Calculations on Ir3PtAl4 [P4/mmm] with HSE (remark: doubtful: it includes the strain energy of another functional's geometry) yield an energy of formation of -1.14 eV per atom.

With HSE, we obtain for stannite CuZn<sub>2</sub>InS<sub>4</sub> a lattice constant a of 5.485 Å, a lattice constant c of 11.02 Å, a density of 4.379 g/cm³, a mean distance to the nearest neighbour of 2.358 Å, a shortest distance from In to its first shell of neighbours of 2.468 Å and a longest distance from In to its first shell of neighbours of 2.468 Å.